When the reaction O-Ta(NMe2)4* + H2S → O-Ta(NMe2)3(SH)* + HNMe2 (co-reactant's ligand exchange; following O-H* + Ta(NMe2)5 → O-Ta(NMe2)4* + HNMe2; the grafted Ta is bonded to one O of the surface) on α-cristobalite SiO2(101) with 4.9 single silanols per nm² (1.63 nm² cell) is calculated with transition-state theory on rev-vdW-DF2//r²SCAN+rVV10 (remark: r2SCAN+rVV10 missed its lab check on barriers; a lower path may exist), the log10 of the reaction rate per free site (s⁻¹) from the gas phase at 1 Torr and 200 °C is 4.7, the log10 of the reaction rate per free site (s⁻¹) from the gas phase at 1 Torr and 300 °C is 4.2, the log10 of the reaction rate per free site (s⁻¹) from the gas phase at 1 Torr and 400 °C is 3.9, the lg(k/s⁻¹) for passage over the barrier from the adsorbed state at 100 °C is 10.4, the lg(k/s⁻¹) for passage over the barrier from the adsorbed state at 200 °C is 10.6 and the lg(k/s⁻¹) for passage over the barrier from the adsorbed state at 300 °C is 10.7.